h-BN (P63/mmc), O on N's site next to Si on B's site, at the measured lattice, charge -1, spin 1/2, about C1 symmetry, nucleus: B with 3 N at 1.43 to 1.46 Å, 2.98 Å from the atom with the most spin; r²SCAN on HSE06 geometries (remark: this charge is never the stable one; in a test radical the isotropic part was over 25% off the all-electron value); ¹¹B Fermi contact term A_iso 2.07 MHz; axial part b of the boron-11 hyperfine tensor (where A∥ = a + 2b) 2.12 MHz